Simulation summary

We ran PET-OMAD-S (machine-learned potential) on monoclinic Al5 Cu4 Rh1 (C2/m, monoclinic) (+3% biaxial strain in the (010) plane) and found that its energy relative to the unstrained cell is 16.78 meV/atom and its mean in-plane stress, positive in tension is 5.953 GPa.
When orthorhombic O1 Sc4 (Cmce, orthorhombic) is calculated with LDA, the density of states within about 0.2 eV of the Fermi level is 1.682 states/eV per atom.
When rhombohedral Au1 Ni1 Sn6 (R-3, rhombohedral) is calculated with GGA-PBEsol (remark: without LO-TO splitting), the highest zone-center phonon frequency is 233 cm-1.
When Zn2In2GaGe (P-1) (P-1 order with 67% unlike pairs) is calculated with HSE, the density of states within about 0.4 eV of the Fermi level is 0.310 states/eV per atom.
When monoclinic C6H3Cl2NO2 (P21/m, monoclinic) is calculated with evGW0@r2SCAN, the calculated smallest direct gap is 5.833 eV.
We ran rev-vdW-DF2 on orthorhombic Br2 Sn1 (Pnma, orthorhombic) (+1.5% uniaxial strain along [001]) and found that its energy relative to the unstrained cell is 0.180 meV/atom and its uniaxial stress, positive in tension is 0.130 GPa.
We ran AM05 on SnGeSSe (P2/m) (remark: doubtful: it includes the strain energy of another functional's geometry) and found that its formation energy is -0.27 eV/atom.
We ran r²SCAN on Mn2Ti3GaS8 (R-3m) (remark: not the ground state; doubtful) and found that its elastic constant C44 is 26.58 GPa, its Poisson's ratio (Hill average) is 0.331, its longitudinal speed of sound in a polycrystal is 5.912 km/s, its transverse speed of sound in a polycrystal is 2.973 km/s and its elastic Debye temperature is 369.8 K.
When rhombohedral Co1 F6 Sc1 (R-3, rhombohedral) (on the lattice of TlCoF6) is calculated with BEEF-vdW (remark: doubtful: the average over energy may be far from the value at the Fermi level itself, and can even change the other way), the density of states within about 0.2 eV of the Fermi level is 0.665 states/eV per atom.
We ran PBEsol+U on monoclinic Cr2 Fe1 Na1 O8 (C2/m, monoclinic) and found that its largest spin moment on one atom is 4.221 μB.
We ran r²SCAN on tetragonal Cr3 Rh4 (I4/mmm, tetragonal) and found that its lattice constant a is 2.639 Å, its lattice constant c is 25.76 Å, its density is 10.51 g/cm³, its mean distance to the nearest neighbour is 2.541 Å, its shortest distance from Rh to its first shell of neighbours is 2.537 Å and its longest distance from Rh to its first shell of neighbours is 2.796 Å.
We ran GGA-PBEsol on rhombohedral As6 In7 P1 (R3m, rhombohedral) and found that its volume is 27.8 Å³/atom.
We ran PET-OMat-S+D3(BJ) (machine-learned potential) on RuAl2 (Fddd) (+2.4% uniaxial strain along [010]) and found that its volume is 13.8 Å³/atom.
We ran HSE06+BSE on tetragonal perovskite SrHfO3 (-1.5% uniaxial strain along [110]) and found that its binding energy of the lowest direct exciton is 0.518 eV and its refractive index at 589 nm with excitons is 2.133.
We ran PET-OMAD-S (machine-learned potential) on tetragonal ordered Sr0.5Ca0.5Te2 (P4/nbm, tetragonal) and found that its formation energy is -1.12 eV/atom.
When monoclinic C4H4O2 (P21, monoclinic) (at 2 GPa) is calculated with LDA (remark: doubtful), the hole mass (harmonic mean over directions) is 2.573 m_e.